## CaIn2PbIBr5 (space group P1)
DFT (r2SCAN) results
electron effective mass m*: 0.88 mₑ

## NaLiHfF6 (space group P312)
mTASK results
remark: doubtful
electron effective mass m*: 8.22 mₑ

## trigonal PbAl2Si2O8 (space group No. 147)
DFT (r2SCAN) results
electron effective mass m*: 0.64 mₑ

## monoclinic InCdBiBr4Cl2 (space group No. 5)
DFT-PBEsol results
electron effective mass m*: 0.86 mₑ

## cubic ordered FrBa0.5Sr0.5F3 (space group No. 225)
OFR2 results
electron effective mass m*: 0.41 mₑ

## tetragonal ordered Sn0.5Si0.5S2 (space group No. 82)
DFT (r2SCAN) results
remark: doubtful
electron effective mass m*: 0.51 mₑ

## hexagonal LiHfNO (space group No. 187)
rMS-RPBEl results
electron effective mass m*: 0.57 mₑ

## TaNb3N4O4 (space group Cm)
AM05 results
electron effective mass m*: 1.39 mₑ

## tetragonal Ca2Zn2OSe2F2 (space group No. 139)
DFT (r2SCAN) results
remark: doubtful
electron effective mass m*: 0.37 mₑ

## rhombohedral B3N2P (space group No. 155)
TASK results
electron effective mass m*: 1.01 mₑ

## BaAu2TiTe4 (space group I222)
hybrid DFT (HSE06) results
electron effective mass m*: 0.80 mₑ

## trigonal KScS2 (space group No. 164)
rMS-RPBEl results
electron effective mass m*: 0.92 mₑ

## monoclinic CdIn2SiAs3P (space group No. 8)
r2SCAN+rVV10 results
electron effective mass m*: 0.07 mₑ

## SnPbInI7 (space group Cm)
DFT (r2SCAN) results
remark: doubtful
electron effective mass m*: 0.91 mₑ

## TiRuO3 (space group R-3)
DFT (r2SCAN) results
electron effective mass m*: 1.06 mₑ

## CsRb2TlCl6 (space group R3)
r2SCAN+SOC results
electron effective mass m*: 1.19 mₑ

## triclinic AgAlGeSeS3 (space group No. 1)
DFT-PBEsol results
electron effective mass m*: 0.25 mₑ

## Sc4AlN5 (space group Immm)
OFR2 results
remark: doubtful
electron effective mass m*: 0.27 mₑ

## rhombohedral ZnSe2C2O6F6 (space group No. 148)
MVS results
electron effective mass m*: 0.98 mₑ

## monoclinic PbB2Se3S (space group No. 5)
SCAN results
remark: doubtful
electron effective mass m*: 0.80 mₑ

## CaPdAs2O6 (space group R3)
WC results
electron effective mass m*: 1.59 mₑ

## cubic PdTl2Br6 (space group No. 225)
hybrid DFT (HSE06) results
electron effective mass m*: 0.45 mₑ

## rhombohedral InSc3SeTe5 (space group No. 160)
rev-vdW-DF2 results
remark: doubtful: the gap is so narrow that the bands may be inverted
electron effective mass m*: 0.37 mₑ

## monoclinic Bi3AsS3Te3 (space group No. 6)
HSE06+D3(BJ) results
electron effective mass m*: 0.40 mₑ